Calculated properties

[PBEsol+DMFT] monoclinic Ca4Cu2SO5 [C2/m]: calculated band gap = 0.3 eV
[PET-OMat-S (machine-learned potential)] trigonal RuAgCu2 [P3m1]: lowest optical phonon at the zone centre (negative if imaginary) = 59.52 cm⁻¹
[GGA-PBEsol] TaNb2Ru5 [Pbam]: volume = 15 Å³ per atom
[r²SCAN] Zn2SnSiAs4 [I-42m], neutral Si interstitial, 32-atom cell (remark: doubtful): net spin moment of the cell = 0.222 μB, largest spin moment on one atom = 0.026 μB
[HSEsol] rhombohedral Sc4Rh2NiGa (10-10) surface [R-3m], film 6.5 angstroms in thickness (remark: doubtful: it includes the strain energy of another functional's geometry): surface energy = 1.7 J/m²
[HSE] orthorhombic Mn3Fe2Co (010) surface [Cmm2], film 3.9 angstroms in thickness: density of states within about 0.2 eV of the Fermi level = 0.447 states/eV per atom, spin polarisation near the Fermi level = -45.09 %, largest spin moment on one atom = 3.910 μB
[GGA-PBEsol] Cu5Zn6 [Immm], neutral Zn vacancy (11-fold site), 33-atom cell: mean outward shift of the defect site's first shell of neighbours = -0.074 Å, largest shift of a host atom = 0.235 Å
[SG4] orthorhombic TlCuZrSe3 [Cmcm], neutral Zr self-interstitial (Zr_{i}), calculated in a cell of 36 atoms: calculated gap between filled and empty levels = 0.000 eV
[GGA-PBEsol] monoclinic Sr5Zn2 (001) surface [C2/c], film 8.1 angstroms in thickness: work function = 2.7 eV
[HSE] Zr3RhN [Cmcm], (110) surface, 12.5 Å film: density of states within about 0.2 eV of the Fermi level = 0.515 states/eV per atom
[DFT-LDA] Cd7HgSe7Te [Cm], neutral Se vacancy (site 5 of 7), 32-atom cell: calculated widest gap near the Fermi level = 0.577 eV, calculated gap between filled and empty levels = 0.577 eV
[HLE16] rhombohedral MgPb3S2Se2 [R3m]: hole mass (harmonic mean over directions) = 0.278 m_e
[rVV10] CaThI6 [C2/m] (remark: without LO-TO splitting): highest zone-center phonon frequency = 190 cm⁻¹
[BEEF-vdW] MnFe2Ni3 [Amm2], (010) surface, 5.2 Å film: calculated band gap = 0.0 eV
[r²SCAN+D3(BJ)] Y2ScIn2 [P4/mbm], (100) surface, 15.6 Å film: work function = 3.4 eV
[GGA-PBEsol] orthorhombic Ti2TaRu3 [Cmmm]: volume = 15 Å³ per atom
[vdW-DF] tetragonal MgHg2Zn2Se5 [I-4m2], Cd atom occupying a Zn lattice site (Cd_{Zn}), 1 out of 10 (remark: doubtful: it includes the strain energy of another functional's geometry): substitution energy = 0.1 eV
[DFT-LDA] cubic NiCuTe (110) surface [F-43m], film 6.1 angstroms in thickness: work function = 5.0 eV
[PET-MAD-S 1.6 (machine-learned potential)] tetragonal ordered CdS0.8Se0.2 [I-4]: volume = 26 Å³ per atom
[PBEsol+DMFT] hexagonal Fe6AlGaSi4 [P6/mmm]: largest lasting moment of a d shell in the paramagnet = 0.971 μB, largest instantaneous moment of a d shell = 1.876 μB, mass enhancement of the quasiparticles = 2.483
[AM05] YRhSb [F-43m], (110) surface, 4.6 Å film: work function = 3.0 eV
[GGA-PBEsol] orthorhombic SrRh2B2 [Fddd]: density of states within about 0.4 eV of the Fermi level = 0.238 states/eV per atom
[GGA-PBEsol] monoclinic Y2Pt2In3 (001) surface [C2/m], film 13.6 angstroms in thickness: density of states within about 0.2 eV of the Fermi level = 0.560 states/eV per atom
[HSE] monoclinic Ag2H2OFI [P21], neutral Ag monovacancy (V_{Ag}) (7-fold site), calculated in a cell of 28 atoms: calculated widest gap near the Fermi level = 2.414 eV, calculated gap between filled and empty levels = 0.000 eV